{"formula": "m-hafnium oxide", "case": "Nb(Hf)–H(i) complex, charge -1, spin 1/2, about C1 symmetry, nucleus: Nb with 1 H at 1.76 Å and 7 O at 2.08 to 2.32 Å, part of the defect and with the most spin", "xc": "hybrid DFT (HSE06)", "local spin population from Voronoi analysis [electrons]": 0.793, "atomic s spin population ρs (PAW sphere) [electrons]": 0.005, "PAW-sphere p spin population of the atom [electrons]": 0.006, "d-orbital spin population in the atom's PAW sphere [electrons]": 0.781}
{"formula": "C-type yttrium oxide", "case": "F(O)–Zr(Y) complex, in its lowest form at each charge", "xc": "DFT (r2SCAN)", "remark": "the supercell may bias an open shell's anisotropy; not checked against measurements", "lowest (most negative or least positive) strain derivative of the formation energy among defect orientations, (001) biaxial tension, charge state +1, Fermi level at the valence band maximum [meV/%]": 7, "max. slope of formation energy vs. (001) biaxial tensile strain across orientational variants of the defect, q = +1, EF = VBM [meV/%]": 32, "strain derivative of the defect formation energy for uniaxial stress along [110] (tensile strain positive), charge state +1, EF at the VBM, minimum over defect orientations [meV/%]": -15, "upper limit over orientations of the formation energy vs. tensile strain slope, uniaxial stress along [110], charge +1, Fermi energy at the valence band edge [meV/%]": 41}
{"formula": "symmetric tilt grain boundary in hcp Hf with tilt axis [1-100] and grain boundary plane (11-26)", "xc": "LAK + Landauer transport", "remark": "the same calculation in r2SCAN missed its lab check; a lower structure may exist", "specific resistance [fΩ m²]": 1.69, "mean electron reflection probability [%]": 48.1, "Landauer conductance per unit cross-sectional area [×10¹⁵ S/m²]": 0.2843}
{"formula": "monolayer HfSe2 supported by a polar CuBiP2Se6 monolayer", "case": "√3×√3 on 1×1 cells, rotated by 30°, the polar layer strained to fit, as the polar layer's dipole switches from away from HfSe2 to toward it", "xc": "optB86b-vdW", "remark": "not checked against measurements; sensitive to the choice of valence shells", "change in areal energy density [meV/Å^2]": -0.30}
{"formula": "hydroxylated α-cristobalite SiO2(101) with 4.9 single silanols per nm²", "case": "reaction O-Fe(C5H5)* + HCOOH → O-Fe(O2CH)* + CpH (co-reactant's ligand exchange; following O-H* + FeCp2 → O-Fe(C5H5)* + CpH; the grafted Fe is bonded to one O and one OH of the surface), 1.63 nm² cell", "xc": "ωB97M-V//r2SCAN+rVV10", "remark": "r2SCAN+rVV10 missed its lab check on barriers", "activation energy with respect to the adsorbed reactant [eV]": 0.71, "apparent activation energy (TS relative to the separated reactants) [eV]": -0.19, "reverse barrier height with respect to the products in their adsorbed state [eV]": 0.53, "max(Ej − Ei) over all states i and later states j of the reaction path, including the desorbed state [eV]": 0.71}
{"formula": "clean Ge(001) 2×1", "case": "reaction GeH3SiH3(g) → GeH2SiH3* + H* (dissociative adsorption) at the two atoms of one dimer (bare Ge and bare Ge), 2.56 nm² cell", "xc": "r2SCAN+rVV10", "remark": "this method missed its lab check on barriers", "activation energy with respect to the adsorbed reactant [eV]": 0.55, "apparent activation energy (TS relative to the separated reactants) [eV]": -0.06, "reverse reaction barrier [eV]": 1.87, "overall kinetic barrier (largest cumulative energy climb between any state and a later one) [eV]": 0.55}
{"formula": "the fourth transition state in the aqueous cleavage of the Si-N bond of Si(NHSiH3)2(NH2)-NHSiH3 (a cluster model of silicon nitride) by water (helped by NH3)", "case": "3 further explicit waters, etchant at 1 mol/L, associative path; at this point: H transfer", "xc": "ωB97M-V/SMD//B3LYP-D4", "Wiberg bond index (WBI) for the Si-N bond to the departing group": 0.39, "intrinsic atomic orbital (IAO) charge on the Si center [e]": 1.71, "IAO-derived partial atomic charge on the N being displaced [e]": -0.95}
{"formula": "amorphous oxide with a metal composition of In:Ga:Zn = 2:1:3", "case": "O atom (bonded to 3 In and 1 Zn; 3.37 Å from the defect) at an O vacancy (charge +2; the missing O was bonded to 2 In and 1 Zn; nearest metals In at 2.3 Å, In at 2.5 Å, Zn at 2.8 Å, Ga at 2.9 Å and Ga at 3.0 Å)", "xc": "DFT (r2SCAN)", "remark": "such values missed their lab check; a learned potential made the glass", "C_Q (e²qQ/h) of ¹⁷O [MHz]": -3.17, "electric-field-gradient (EFG) asymmetry η": 0.43}
{"formula": "cobalt monosilicide(100) surface", "sg": "P213, cubic", "case": "B20 structure, 17.5 Å slab, relaxed in the 1×1 cell, cut between atomic planes 1.28 Å apart, with Co and Si outermost on both sides", "xc": "DFT (r2SCAN)", "remark": "r2SCAN probably overstates the clean faces' magnetism", "vacuum work function [eV]": 4.51, "lab value": "CoSi (P213): work function 4.87 eV (polycrystal)"}
{"formula": "reaction Si3H8* → SiH3SiH2* + SiH3* on Si-terminated CoSi2(111) precovered with 3.4 (EtCp) per nm²", "case": "1.49 nm² cell", "xc": "RPBE//rev-vdW-DF2", "remark": "the layer has a lower arrangement that the search missed; only an estimate, as no saddle converged; the reactant is unbound in this method, so this means little", "barrier height from the adsorbed reactant to the transition state [eV]": 3.34}
{"formula": "AlClI2* on Al/Cu-terminated θ-CuAl2(101)", "xc": "optB88-vdW//rev-vdW-DF2", "remark": "the same calculation in rev-vdW-DF2 missed its lab check; some starts fell apart, so it may be short-lived", "adsorption energy ΔE_ads (exothermic negative) [eV]": -1.89, "formation energy ΔEf with respect to solid aluminum and gaseous HCl, HI and H2 [eV]": -4.95}
{"formula": "hydrolytic cleavage of the silicon–oxygen bond of the SiO2 model compound Si(OSiH3)F2-OSiH3 by H2O in an aqueous medium", "case": "no further explicit waters, etchant at 1 mol/L, direct path with no adduct", "xc": "LC-ωPBE-D3(BJ)/SMD//B3LYP-D4", "remark": "this method missed its lab check", "overall free-energy barrier ΔG‡ (25 °C, largest climb from the reactants or any earlier minimum) [kJ mol⁻¹]": 124.4, "log10 of the pseudo-first-order Eyring rate constant per bond in s⁻¹ at 25 °C in pure water": -9.0}
{"formula": "reaction HfHCpCl2* → HfHCl2* + (Cp)* on Hf/N-terminated HfN(100)", "xc": "RPBE//rev-vdW-DF2", "remark": "DFT didn't follow the whole path", "barrier height from the adsorbed reactant to the transition state [eV]": 1.56}
{"formula": "entrance-channel complex of gas-phase protonolysis, Sn(N(CH3)2)4 + HCOOH → Sn(N(CH3)2)3(HCOO) + HN(CH3)2", "case": "singlet", "xc": "ωB97X-D3(BJ)", "H–N distance (bond formed in the reaction) [angstrom]": 1.59, "Mayer bond order of the H–N bond formed in the reaction": 0.15}
{"formula": "amorphous In-Ga-Zn oxide (In:Ga:Zn = 1:2:1)", "case": "Ga atom (with a share of the trapped electrons; neighbours O at 1.91, 1.91 and 1.95 Å; nearest metal Ga at 2.48 Å; 1.52 Å from the defect) at an O vacancy (charge 0; the missing O was bonded to 1 In and 2 Ga; nearest metals Ga at 1.5 Å, Ga at 1.8 Å, In at 2.9 Å, In at 2.9 Å and Zn at 3.2 Å)", "xc": "HSE06 ΔSCF on r2SCAN geometries", "remark": "not checked against measurements; a learned potential made the glass", "ΔBE(Ga 2p) relative to the Ga mean in the defect-free film [eV]": -0.54}
{"formula": "zinc-blende SiGe", "case": "Ga(Si)–V(Si) complex, an ordered alloy, charge 0, spin 1/2, about C1 symmetry, nucleus: Si with 4 Ge at 2.39 to 2.43 Å, 5.95 Å from the atom with the most spin", "xc": "PBEsol on HSE06 geometries", "remark": "the isotropic part lacks core polarization", "²⁹Si isotropic hf coupling (Axx + Ayy + Azz)/3 [MHz]": -19.8, "²⁹Si anisotropic hyperfine parameter b (with A∥ = a + 2b) [MHz]": -4.73}
{"formula": "Mg at the coincidence interface of Ir(111) with Al-terminated α-Al2O3(0001)", "case": "one solute atom per 0.77 nm², matched at 3:1 surface cells, rotated by 30°, Al2O3 strained by -1.1% and -1.1%", "xc": "DFT (r2SCAN)", "remark": "not checked against measurements; an idealized interface, with no sites tried inside the Al2O3; the cell's two interfaces act on each other across the thin layer", "min E_seg vs. substitutional solute in bulk Ir (E_seg < 0: segregation favored) [eV]": -0.56}
{"formula": "single nitrogen atom on the (100) face of nickel", "xc": "RPBE", "dTS(ad–Ni), shortest, lowest-barrier hop [angstrom]": 1.70, "adatom z coordinate at the saddle point of the easiest hop, with the clean surface's topmost atom at z = 0 [angstrom]": 1.26, "net atomic charge from Bader analysis at the saddle of the easiest hop [e]": -0.71, "abs(ms) of the adatom from Hirshfeld partitioning, saddle point of the lowest-barrier hop [μB]": 0.02}
{"formula": "cubic gallium arsenide", "case": "Mg(Ga)–H(i) complex, charge -1, spin 1/2, about Cs symmetry, nucleus: Ga with 4 As at 2.46 to 2.57 Å, 4.21 Å from the atom with the most spin", "xc": "DD-PBE0 on HSE06 geometries", "remark": "this charge is never the stable one; not fully relaxed", "local spin population from Voronoi analysis [electrons]": 0.188}
{"formula": "adsorbate-free β-Ga2O3(010)", "case": "reaction GaCl3(PEt3)* + 3 H* (on O) → Ga vacancy holding 3 H + GaCl3(PEt3)(g) at a top Ga atom (originally bonded to 3 O), 1.37 nm² cell", "xc": "ωB97M-V//r2SCAN+rVV10", "remark": "not checked against measurements; a state may be metastable; the surface is metastable, as it has a lower form", "desorption energy (E_des) of the etch product [eV]": 3.23}
{"formula": "O(ads) on Ir(211) precovered with acac (C5H7O2) at 1.6 ligands/nm²", "case": "1.82 nm² cell, acac: acetylacetonate", "xc": "RPBE//rev-vdW-DF2", "remark": "the same calculation in rev-vdW-DF2 missed its lab check on clean surfaces; the layer has a lower arrangement that the search missed; the search may have missed a lower arrangement of the layer; the clean surface's cell may differ in width", "adsorption energy penalty vs. the clean surface (positive = weaker binding) [eV]": 0.05}
{"formula": "tantalum disilicide", "sg": "P6222, hexagonal", "case": "freestanding 1.09 nm thick membrane with (0001) surface orientation, made, 5 atomic layers, 300 K, current along [11-20]", "xc": "PBEsol + non-self-consistent spin-orbit coupling on rescaled r2SCAN geometries", "remark": "not checked against measurements", "Sharvin conductance per unit width with EF shifted by -0.2 eV [G₀/nm]": 6.91, "Sharvin conductance per unit width with EF shifted by -0.1 eV [G₀/nm]": 7.56, "Sharvin conductance per unit width with EF shifted by +0.1 eV [G₀/nm]": 8.86, "Sharvin conductance per unit width with EF shifted by +0.2 eV [G₀/nm]": 7.94}
{"formula": "H-terminated Si(100)-(2×1) (one H per dimer atom)", "case": "surface Si atom (bonded to 3 Si, and to Zr of the adsorbate; 0.2 Å above the adsorbate-free surface's top heavy atom) beside the adsorbed product of the step Si-H* + ZrCp(NMe2)3 → Si-Zr(C5H5)(NMe2)2* + HNMe2, coverage 0.85 per nm²", "xc": "r2SCAN+rVV10", "remark": "the product may have lower forms", "shortest Si-Si bond distance [angstrom]": 2.39, "longest Si–Si bond length [angstrom]": 2.42, "length of the Si-Zr bond to the adsorbed species [angstrom]": 2.86}
{"formula": "tetragonal strontium titanate", "sg": "I4/mcm, tetragonal", "case": "Ag(Ti) center, charge -3, atom: Sr with 12 O at 2.55 to 3.04 Å, 3.3 Å from the defect", "xc": "PBEsol ΔSCF on r2SCAN geometries", "remark": "such values missed their lab check, which had only other elements", "Sr 3d core-level binding energy shift from the defect-free crystal [eV]": 0.14}